Compound; Symmetry; Case; expt.; Functional; Remark; Result
a-Al2O3 with an OH site density of 7.2 sites/nm²; -; "reaction [C4H7O2]* + Mo(CO)6 → [C4H7O2]Mo(CO)5* + CO at a full inhibitor layer of butanoic acid (bound by nPrCOOH + OH* → C4H7O2* + H2O; 4.5 per nm²), 1.11 nm² cell, gas at 10 Pa"; -; transition-state theory on rev-vdW-DF2//r²SCAN+rVV10; "not checked against measurements; one patch of a glass that a learned potential made; the slab has a lower form; with estimated vibrations"; "log10 of the net turnover frequency in s⁻¹ at 150 °C, neglecting competing reactions -16.1; log10 of the net turnover frequency in s⁻¹ at 250 °C, neglecting competing reactions -13.1; log10 of the net turnover frequency in s⁻¹ at 350 °C, neglecting competing reactions -11.0"
Si2CN4; No. 41; As_C; -; DD-RSH-CAM; "a lower state may be missing; the carriers may be the host's own; a charge may not be stable; this method missed its lab check"; "transition level ε(+/0) measured from the VBM 1.19 eV; transition level ε(+/0) measured down from the CBM 6.28 eV"
native cobalt oxide, modelled as wurtzite CoO(0001) with 5.7 bridging OH/nm²; -; "reaction O-H* + Hf(NMe2)4 → O-Hf(NMe2)3* + HNMe2 (Hf(NMe2)4 = tetrakis(dimethylamido)hafnium) at a full inhibitor layer of butanethiol (bound by BuSH + OH* → C4H9S* + H2O; 5.7 per nm²), less one molecule per cell,, 1.40 nm² cell"; -; r²SCAN+rVV10; "not checked against measurements; from a constrained structure, not a true saddle"; "transition-state energy relative to the separated reactants 2.88 eV; transition-state energy relative to the adsorbed state 3.45 eV"
ZrIrSn; No. 189; r2SCAN structure; -; r²SCAN with spin–orbit coupling; -; "G/A (ballistic) across (0001) 0.357 ×10¹⁵ S/m²; G/A (ballistic) across (10-10) 0.0368 ×10¹⁵ S/m²; G/A (ballistic) across (11-20) 0.0367 ×10¹⁵ S/m²; G/A (ballistic) across (10-11) 0.309 ×10¹⁵ S/m²"
the reaction ScHI2* + H* → ScI2* + H2* on Al/Sc-terminated Al3Sc(111); -; -; -; RPBE//rev-vdW-DF2; this method puts whole depositions too far uphill; reaction energy E_rxn, non-interacting separate adsorbates 0.39 eV
Mg on the Hf sublattice at the 180° domain boundary on (010) in polar orthorhombic Hf0.5Zr0.5O2 (Pca2_1, No. 29); -; with the tetragonal pattern kept and the polar layers in register, cations ordered in planes that alternate along c, charge -2, defect at (0, 0, 0) of the non-polar parent's cell, one defect per 53 Å² of wall; -; r²SCAN+rVV10; "not checked against measurements; the wall slides freely from some places; uncorrected for its images' field, which can attract the wall"; defect binding energy at the domain wall, where positive values favor binding 0.032 eV
bare amorphous InGaZnO4; -; "Cl atom (bonded to Si; Cl-Si 2.09 Å; one of 2 alike) of intact adsorbed SiCl4, coverage 0.86 per nm²"; -; r²SCAN ΔSCF on r²SCAN+rVV10 geometries; "not checked against measurements; one small patch, and a learned potential made the glass; at best metastable, as a reacted form is lower"; "Cl 2p3/2 CLS vs. Si-bonded Cl in gas-phase SiCl4 -1.55 eV; initial-state part of BE(Cl 2p3/2) − BE(2p3/2 of Si-bonded Cl in SiCl4 gas) -0.15 eV; electronic relaxation part of the chlorine 2p3/2 XPS shift, referenced to Cl attached to Si in SiCl4 vapour -1.40 eV"
hydroxyl-covered monoclinic HfO2(-111) with OH densities of 2.3 nm⁻² (terminal) and 2.3 nm⁻² (bridging); -; "C atom (in C4H10Al; bonded to 2 H, C and Al; C-C 1.53 Å, C-Al 2.01 Å) of the adsorbed product of the step O-H* + AlEt3 → O-AlEt2* + C2H6, coverage 0.76 per nm²"; -; r²SCAN on r²SCAN+rVV10 geometries; the product may have lower forms; "Bader atomic charge q(C) in the electronic ground state -0.58 e; C Bader charge (core-hole state, incl. hole charge) -1.28 e; Bader electron gain ΔN of the adsorbate in response to core ionization (overestimates the transferred charge) 0.14"
zinc-blende GaSb; F-43m; C on Sb's site, charge -1, no free-carrier scattering, 1e20 defects/cm³; -; r²SCAN + T-matrix and Boltzmann transport; this method missed its lab check on dopants that give free carriers; "mean phonon-defect scattering rate at 0.5 THz (mass perturbation only) 0.043 ns⁻¹; mean phonon-defect scattering rate at 1 THz (mass perturbation only) 0.73 ns⁻¹; mean phonon-defect scattering rate at 1.5 THz (mass perturbation only) 6.4 ns⁻¹; mean phonon-defect scattering rate at 2 THz (mass perturbation only) 30 ns⁻¹; mean phonon-defect scattering rate at 3 THz (mass perturbation only) 22 ns⁻¹"
gas-phase dissociation IrCp(CO)(PMe3)⁺ → IrCp(PMe3)⁺ + CO; -; -; -; ωB97M-V//ωB97X-D3(BJ); not checked against measurements; reaction energy for dissociation at 0 K 2.48 eV
α-quartz SiO2(0001) with 9.7 geminal silanols per nm²; -; "band of the O-H stretch of hydrogen-bonded OH bonded to Si (the higher in wavenumber of 2 such; 7 modes per cell), 1.4 nm² cell"; -; r²SCAN+rVV10; "such values missed their lab check in r2SCAN+rVV10; rough for a hydrogen-bonded group"; Morse-corrected vibrational frequency 3344 cm⁻¹
Cl substituting for Ru at the Σ5 (210)[001] symmetric tilt grain boundary in CsCl-type RuAl; -; most stable site, one solute atom per 1.19 nm²; -; r²SCAN; -; "d_min(Cl-Ru) at the Cl solute 2.33 angstrom; d_min(Cl-Al) at the Cl solute 2.65 angstrom; Bader charge of the Cl solute -0.62 e; Voronoi polyhedral volume of the Cl solute atom 14.6 Å³"
ordered GeSe0.75S0.25; No. 2; C_Ge, an ordered alloy, on the 2i site with 3 Se neighbours at a mean 2.55 Å; -; DD-RSH-CAM; a charge may not be stable; highest stable charge q 2 e
Si(100)-(2×1), with one NH2 and one H on each dimer, and every NH2 on the same side of the row; -; reaction N-H* + Zr(NMe2)4 → N-Zr(NMe2)3* + HNMe2 (first ligand exchange), 1.18 nm² cell; -; r²SCAN+rVV10; -; "change in zero-point energy from the adsorbed initial state to the transition state -0.07 eV; change in zero-point energy from the separated reactants to the transition state -0.09 eV; change in zero-point energy upon adsorption, before any reaction -0.01 eV; ΔZPE (separated reactants → separated products) 0.00 eV"
TiF4; No. 62; -; formation enthalpy -1649.3 kJ/mol (298.15 K); RPBE//rev-vdW-DF2; "not checked against measurements; has imaginary modes"; enthalpy of formation -3.27 eV per atom
WBe12; No. 139; r2SCAN structure; -; PBEsol + Boltzmann transport with a constant mean free path; "the same calculation in r2SCAN missed its lab check; a component's sign depends on the scattering that is assumed"; "low-field ordinary Hall constant at 295 K for a field applied along the a direction (positive if hole-like) -1.21 ×10⁻¹⁰ m³/C; low-field ordinary Hall coefficient R_H at 295 K for B ∥ c 2.12 ×10⁻¹⁰ m³/C; 295 K ordinary Hall coeff. (low field, avg. over directions, − for electrons, + for holes) -0.099 ×10⁻¹⁰ m³/C"
wurtzite AlN with In on 8.33% of the cation sites, with the dopants filling whole columns along c; -; stress-free, Al44In4N48 cell, lowest unconstrained path found for polarization reversal in 48 formula units; -; HSE06 on r²SCAN+rVV10 geometries; not checked against measurements; polarization reversal barrier 89.3 meV per formula unit
CH2N_ads on rhodium (111); -; -; -; r²SCAN+rVV10//rev-vdW-DF2; "the same calculation in rev-vdW-DF2 missed its lab check; the slab's lower magnetic state isn't used"; formation energy relative to CH4(g), NH3(g) and H2(g) 1.09 eV
zinc blende BN; -; C_B, charge +1, no free-carrier scattering, 1e20 defects/cm³; -; PBEsol (partly with r²SCAN force constants) + T-matrix and Boltzmann transport; "the same calculation in r2SCAN missed its lab check on dopants that give free carriers; the defect's scattering is probably a little low"; lattice thermal conductivity at room temperature with defect scattering from force-constant changes only 819 W m⁻¹ K⁻¹
Ge; No. 227; in compression along [111], other stresses relaxed; -; r²SCAN; -; lowest phonon frequency at 16% compressive strain (small-supercell wavevectors, translational modes excluded, negative if imaginary) 1.82 THz
bixbyite In2O3; -; H_i, charge +1, no free-carrier scattering, 1e20 defects/cm³; -; PBEsol (partly with r²SCAN force constants) + T-matrix and Boltzmann transport; "the same calculation in r2SCAN missed its lab check on dopants that give free carriers; the defect's scattering is probably a little low"; "lattice thermal conductivity reduction at room temperature 5.2 %; thermal resistivity increment ΔW (300 K) 4.3 m K/kW"
bare bixbyite Y2O3(111); -; "Cl atom (in ClMoO2; bonded to Mo, and to Y of the surface) of reacted MoO2Cl2 (split into ClMoO2 (on O and Y) and Cl (on Y)), coverage 0.52 per nm²"; -; PBEsol ΔSCF on r²SCAN+rVV10 geometries; "not checked against measurements; other products may be lower"; Cl 2p3/2 CLS vs. Mo-bonded Cl in gas-phase MoO2Cl2 -3.19 eV
perovskite SrHfO3:Nb,N (1 Nb_Hf + 1 N_O per 8 f.u.); -; lowest arrangement found, stress-free, space group P1, pseudocubic axes a ≤ b ≤ c, single domain at 0 K and fixed strain; -; LDA; "the same calculation in r2SCAN+rVV10 missed its lab check; the cell is polar, so this may be a frozen ferroelectric's response"; "smallest principal component of the static permittivity tensor 27.9; middle eigenvalue of the static dielectric tensor 31.8; static dielectric constant κ along the highest-permittivity principal axis 34.2"
gas-phase reaction e + W(CO)5(N2) → CO⁺ + W(CO)4(N2) + 2e; -; -; -; PBE0-D3(BJ)//ωB97X-D3(BJ); not checked against measurements; thermochemical threshold at 0 K 15.97 eV
Langmuir–Hinshelwood reaction of H2O* with O* giving 2 OH* on Co/Si-terminated CoSi(100); -; -; -; rev-vdW-DF2; "this method missed its lab check; a lower minimum lies just before the saddle"; E_a relative to separately adsorbed reactants 0.04 eV
gaseous Ir(NMe2)⁺; -; doublet, cation of: (dimethylamido)iridium; -; ωB97X-D3(BJ); a ground state's spin is unsure; "Hirshfeld charge q(Ir) 0.51 e; net Hirshfeld charge on the dimethylamide ligand 0.49 e; Hirshfeld spin density on Ir 1.04; Hirshfeld spin density on the NMe2 ligand -0.05"
the aqueous oxidation of the Si-H bond of Si(SiH3)2(OH)-H (a cluster model of silicon) by HO2⁻; -; 3 further explicit waters, etchant at 1 mol/L, multistep oxidation; -; PBE0-D3(BJ)/SMD//B3LYP-D4; "this method missed its lab check; the change with temperature is unreliable"; base-10 logarithm of the per-bond Eyring rate in s⁻¹ at 80 °C and an etchant concentration of 1 mol L⁻¹ 4.8
one Zr atom on free-standing monolayer 1H-NbS2 with two S vacancies, one in each face and as close as they can be; -; -; -; rev-vdW-DF2; not checked against measurements; penetration barrier through the sheet from the landing site 1.79 eV
reaction VCl3(SH)(g) + e⁻ → VCl2(SH)⁺(g) + Cl(g) + 2e⁻; -; -; -; r²SCAN-D4//ωB97X-D3(BJ); "not checked against measurements; the double hybrid and the other functionals disagree"; thermochemical threshold at 0 K 12.14 eV
a-SiCN:H (39 at.% H, Si36N22C28H54); -; reaction Si-CH3 + HCl → Si-Cl + CH4 of one molecule with one Si-CH3 bond, at one 1.87 Å bond picked as typical, with the attacked Si bonded to 4 C, and the leaving C to 3 H and 1 Si at angles of 111°, 111° and 112° to the bond; -; transition-state theory on r²SCAN+rVV10; "not checked against measurements; the glass is a bond-switching model; a higher saddle may lie on the way; no tunnelling or back reaction"; log10(A/s⁻¹) at 900 °C (ZPE term included in A) 13.1
amorphous carbon hydrogenated to 36 at.% H (model composition C96H54); -; one CH4 molecule, at one cell's bottleneck, centred 1.52 Å from the nearest atom of the undisturbed glass, closest contact H to H 1.38 Å; -; r²SCAN+rVV10; the glass is a bond-switching model; "hopping distance for the barrier crossing 6.6 angstrom; maximum host-atom displacement between the endpoints of the migration step 0.3 angstrom; diffusion barrier of that individual hop from its less stable site, with coarser settings 3.30 eV; hopping barrier for that one jump from its deeper minimum, using coarser settings 4.12 eV"
the gas-phase reaction Bi(OiPr)3 → BiH(OiPr)2 + Me2CO; -; -; -; ωB97M(2)//PBE0-D3(BJ); not checked against measurements; ΔH^‡(298 K), single step 153.6 kJ mol⁻¹